{"formula": "Sn3S13", "sg": "P21/m", "xc": "r2SCAN+rVV10", "ΔE_f [eV/atom]": -0.27}
{"formula": "LaGa", "sg": "Pnma, No. 62", "xc": "DFT-r2SCAN", "ΔE_f [eV/atom]": -0.69}
{"formula": "LiAg2F4", "sg": "C2/c, No. 15", "xc": "DFT-r2SCAN", "ΔE_f [eV/atom]": -1.78}
{"formula": "V3O2(PO4)", "sg": "P-1, No. 2", "xc": "r2SCAN+rVV10", "ΔE_f [eV/atom]": -2.52}
{"formula": "SrMgVN3", "sg": "P21, No. 4", "xc": "DFT-PBEsol", "ΔE_f [eV/atom]": -1.10}
{"formula": "CsAsF6", "sg": "P42/mmc, No. 131", "xc": "DFT-PBE", "ΔE_f [eV/atom]": -2.39}
{"formula": "Sb2Te3", "sg": "Cmcm, No. 63", "xc": "r2SCAN+D4", "ΔE_f [eV/atom]": 0.01, "measured": "Sb2Te3 (rhombohedral, R-3m): formation enthalpy = -56.5 kJ/mol (298 K)"}
{"formula": "Ca2NF", "sg": "I41/amd", "xc": "DFT-r2SCAN", "ΔE_f [eV/atom]": -2.27}